Simulation summary

aqueous cleavage of the Si-O bond of Si(OH)3-OB(OH)2 (a cluster model of borosilicate glass) by F⁻ with NH4⁺, 1 M pre-complexed etchant, +3 explicit H2O, associative route by B3LYP-D4/C-PCM (remark: this method missed its lab check) => free energy rise between the two structures that determine the ωB97M-V barrier (25 °C) 56.5 kJ mol⁻¹
Zr diffusion along the symmetric tilt grain boundary of hcp Ru with boundary plane (101̄1) and tilt axis [12̄10] by r2SCAN (remark: this method missed its lab check) => diffusion barrier of the Zr_RuV_Ru pair along [12̄10] 2.14 eV, diffusion barrier of the Zr_RuV_Ru pair along [101̄2̄] 3.02 eV
amorphous InGaZnO4 of low density (4.75 g/cm³), In atom (neighbours O at 2.10, 2.10, 2.22, 2.23, 2.23 and 2.24 Å; nearest metal Ga at 3.02 Å; 5.2 Å from the defect) at an O vacancy holding one H (charge 0; as H on metal; the missing O was bonded to 1 In, 1 Ga and 1 Zn; nearest metals In at 2.1 Å, Zn at 2.1 Å, Ga at 3.0 Å, Ga at 3.5 Å and Zn at 3.7 Å) by HSE06 on r2SCAN geometries (remark: a learned potential made the glass; this form is never the stable one in HSE06) => s-orbital spin population in the atom's PAW sphere 0.002 electrons, p component of the local spin magnetization in the PAW sphere 0.002 electrons, l = 2 spin population in the atom's PAW augmentation sphere 0.001 electrons
hydroxylated anatase TiO2(001), with 4.7 terminal OH per nm², Br atom (bonded to Hf, and to Ti of the surface; one of 4 alike) of intact adsorbed HfBr4, coverage 0.78 per nm² by r2SCAN+rVV10 (remark: the real surface's full reconstruction is left out) => r(Br-Hf) 2.79 Å, bond length between adsorbate Br and surface Ti 2.69 Å, z coordinate relative to the highest non-hydrogen atom of the slab without adsorbate 1.0 Å
β-Si₃N₄(0001) with surface densities of 6.0 nm⁻² for NH₂ and 6.0 nm⁻² for NH, band of the rock of NH2 bonded to Si (the 3rd highest in wavenumber of 3 such; one mode per cell) at the reacting site after the step N-H* + Hf(NEtMe)4 → N-Hf(NEtMe)3* + HNEtMe, cell area 1.5 nm² by PBEsol (remark: not checked against measurements; the product may have lower forms) => I_IR per cell (E ⊥ surface) 1.4 km/mol
bare (001) surface of monoclinic HfO₂, C atom (in C3H7O; bonded to H, O and 2 C) of reacted iPrOH (split into C3H7O (on Hf) and H (on O)), surface concentration Γ = 0.95 nm⁻² by r2SCAN+rVV10 (remark: the surface is metastable, as it has a lower form; other products may be lower) => r(C-H) 1.10 Å, r(C-O) 1.44 Å, d(C–C) 1.52 Å, z coordinate relative to the highest non-hydrogen atom of the slab without adsorbate 2.1 Å
W on the Si sublattice at the (131) twin in C54 TiSi₂, solute coverage 2.74 nm⁻², axes a < b < c by LAK + Landauer transport (remark: the same calculation in r2SCAN missed its lab check on pure metals' clean boundaries; may not be converged) => change in specific resistance relative to the clean grain boundary 0.34 fΩ m², AR 2.25 fΩ m², mean electron reflectance 58.6 %, areal Landauer conductance 0.2603 ×10¹⁵ S/m²
quartz (SiO₂) [P3₂21], copper–magnesium complex (Cuᵢ–Mg_{Si}), charge +2, spin 3/2, about C1 symmetry, nucleus: Mg with 4 O at 1.91 to 1.95 Å, part of the defect, 1.95 Å from the atom with the most spin by r2SCAN on HSE06 geometries (remark: the sign means little, as η is near 1) => ²⁵Mg quadrupolar coupling constant C_Q -7.09 MHz